Computed values

With r²SCAN, we obtain for AuCu2Zn [P4/mmm] (remark: doubtful: two programs disagree under PBEsol) a lattice constant c of 3.717 angstrom.
With HSE06, we obtain for ordered Mg0.25Cd0.25Hg0.5Se [I-42m] (-1.6% strain applied along the [100] axis) a lattice constant c of 12.25 angstrom, a ρ of 6.228 g cm⁻³, an avg. NN distance r_NN of 2.612 angstrom, a minimum first-shell distance around Mg of 2.581 angstrom, a largest Mg–ligand distance in the first coordination shell of 2.581 angstrom and a mean transverse normal strain of 0.666 %.